First-principles data

molysite (ferric chloride) (space group R-3), 600 K / r²SCAN+U+rVV10 / cubic forces at classical thermal displacements percent of harmonic: 26 / four phonon percent of heat carrying phonons scattering: 19 / tunnelling percent of conductivity: 15
ZnSeO3 (space group Pbca), at 300 K / r2SCAN meta-GGA / cubic forces at classical thermal displacements percent of harmonic: 15 / four phonon percent of heat carrying phonons scattering: 11 / tunnelling percent of conductivity: 16
SrAl2GeO6 (space group C2/c), at 300 K / r2SCAN meta-GGA / cubic forces at classical thermal displacements percent of harmonic: 15 / four phonon percent of heat carrying phonons scattering: 13 / tunnelling percent of conductivity: 18
Bi₂AsS₂ (space group C2/m), 300 K / r²SCAN+rVV10 / cubic forces at classical thermal displacements percent of harmonic: 18 / four phonon percent of heat carrying phonons scattering: 12 / tunnelling percent of conductivity: 6